First-principles data

r2SCAN predicts that K substituted at the Ti position in non-crystalline TiN (average over sites) (remark: not checked against measurements; a learned potential made the glass; some hops differ from the host atom's; only 2 sites gave a value; sites were chosen for an easy hop of the host's atom) has a binding energy to a neighbouring Ti vacancy (positive if they attract) of -0.02 eV and an activation energy of the vacancy hop relative to Ti's own (barrier difference less binding) of 0.01 eV.

RPBE on r2SCAN geometries predicts that Ru substituted at the Ti position in non-crystalline Ti<sub>42</sub>Si<sub>8</sub>N<sub>50</sub> (average over sites) (remark: not checked against measurements; a learned potential made the glass; some hops don't start from their lowest state; some hops differ from the host atom's; sites were chosen for an easy hop of the host's atom) has a binding energy to a neighbouring Ti vacancy (positive if they attract) of 0.15 eV.